DFT results

With r2SCAN with spin–orbit coupling, we obtain for YSGG [Ia-3d] a r2SCAN gap with the coupling of 4.37 eV.

With r2SCAN with spin–orbit coupling, we obtain for Na3Li2AlSi2O8 [Cmce] a r2SCAN gap with the coupling of 4.91 eV.

Calculations on SrAg2F8 [I-4] with r2SCAN with spin–orbit coupling yield a r2SCAN gap with the coupling of 2.16 eV.

Calculations on SrAc2HfO6 [R3] with r2SCAN with spin–orbit coupling yield a r2SCAN gap with the coupling of 4.35 eV.

With r2SCAN with spin–orbit coupling, we obtain for layered cesium antimony iodide a r2SCAN gap with the coupling of 1.41 eV. Measurements on it find a band gap of 2.04 eV (2D layered, approximate).

With r2SCAN with spin–orbit coupling, we obtain for Sr5Bi2Te2S6 [P-3m1] a r2SCAN gap with the coupling of 0.48 eV.